Simulation summary

Q: What does RPBE give for trigonal In2NSb (P3m1) (remark: doubtful)?
A: The electronic density of states near the Fermi level (within about 0.4 eV) is 0.289 states/eV per atom.

Task: estimate the PW91 result for Li2TaOsO6 (R3).
Answer: magnetization M 0.27 μB per atom

Q: What does HSE03 give for cubic K2CuSbCl6 (Fm-3m)?
A: The calculated lowest direct band-gap energy E_dir is 2.697 eV.

Task: estimate the r2SCAN+D3(BJ) result for SnSeS (P1).
Answer: calculated lowest direct band-gap energy E_dir 1.243 eV

Q: What does GGA-PBE give for CdZnTe2 (R3m) (+2% biaxial strain in the (0001) plane, other dimensions held)?
A: The CBM effective mass is 0.06 m_e.

Task: estimate the PBE0@PBE result for tetragonal K3NbO8 (I-42m) (+2.4% (100) biaxial strain).
Answer: calculated energy gap 5.88 eV

Q: What does GGA-PBEsol give for orthorhombic AlNbO4 (Pbcn) (+1.2% (001) biaxial strain)?
A: The lowest zone-centre optic mode frequency (negative when imaginary) is 91.99 cm⁻¹, the mean electronic dielectric constant ε∞ is 5.534 and the static refractive index n(0) averaged over directions is 2.352.

Task: estimate the GGA-PBE result for tetragonal Hf2CN (P4/mmm).
Answer: electronic density of states near the Fermi level (within about 0.2 eV) 0.222 states/eV per atom, average electron speed at the Fermi level 8.949 10⁵ m/s, shear modulus (VRH average) 192.2 GPa, VRH-averaged elastic modulus E 459.3 GPa, C11 500.7 GPa and C12 147.5 GPa

Task: estimate the GGA-PBEsol result for tetragonal Ga3AsSb2 (I-4m2) (+2.4% strain applied along the [001] axis).
Answer: cell parameter a 4.196 angstrom, lattice parameter c 18.26 angstrom, density 5.448 g/cc, average nearest-neighbor distance ⟨dNN⟩ 2.573 angstrom, shortest Ga–X distance (X in the first shell) 2.515 angstrom and d_max from Ga to its first coordination shell 2.634 angstrom

Task: estimate the GGA-PBE result for tetragonal YMn4Ni5In2 (P4/mbm).
Answer: maximum atom-resolved spin moment 3.170 μB

Q: What does TPSS give for tetragonal Sr3HfTi2O9 (P4/mmm) (-1.6% (110) biaxial strain)?
A: The calculated lowest direct band-gap energy E_dir is 2.187 eV.

Task: estimate the HSE result for tetragonal MnS (I-4m2) (+1% (001) biaxial strain).
Answer: maximum atom-resolved spin moment 4.382 μB
When unstrained MnS (α, Fm-3m) is measured, the ordered moment is 5 μB (for Mn, 4.2 K).

Task: estimate the CHGNet 0.3.0 (machine-learned potential) result for tetragonal RuCoSnAl (P4mm) (+1% (001) biaxial strain).
Answer: ΔE vs. the undeformed cell 0.930 meV/atom and average in-plane normal stress (+ tensile, − compressive) 1.088 GPa

Q: What does GGA-PBE give for monoclinic In2Ge2O7?
A: The reciprocal of the direction-averaged inverse hole effective mass is 1.286 m_e.

Task: estimate the SevenNet-0 (machine-learned potential) result for rhombohedral Ru2RhAgAl4 (R-3m).
Answer: K0 175 GPa

Q: What does PBE+U give for cubic CdNi2O4 (Fd-3m) (ferromagnetic configuration)?
A: The calculated energy gap is 0.00 eV.